Computed values

Task: estimate the DFT (PBE) result for the (110) surface of B2 PtAl (Pm-3m) (10.9 Å film).
Answer: ⟨dNN⟩ 2.606 angstrom, separation of the film's two opposite outermost atomic planes 8.822 angstrom and smallest interatomic separation 2.553 angstrom